formula & system & theory & remark & q(E$_F$ = E$_{VBM}$), a-InGaZnO$_4$ [e] & stable charge q with the Fermi energy at the amorphous InGaZnO$_4$ conduction-band edge [e] \\
\hline
V_O–2H complex near the interface of a-SiO$_2$ on a-InGaZnO$_4$ & 5.6 Å into the a-SiO$_2$ from interface 2 & HISS & one site in one model; shallow levels aren't counted; the passivant doesn't stay bonded at the defect; includes a wider rearrangement of the stack; its depth differs with its charge & 4 & 0.00 \\
Fe on Ga's site near the interface of amorphous HfO2 on amorphous InGaZnO4 & 2.9 Å into the amorphous InGaZnO4 from interface 1 & DFT (r2SCAN) & one site in one model; shallow levels aren't counted & 1 & 0.00 \\